DFT results

MnFePtNi in Cmmm
functional: AM05
remark: doubtful: it includes the strain energy of another functional's geometry
energy of formation: 0.00 eV per atom

SnAsSe$_{3}$, nanosheet, uniaxially strained in-plane by +1.2%, normal to a shortest lattice vector
functional: DFT (r2SCAN)
electron affinity: 4.51 eV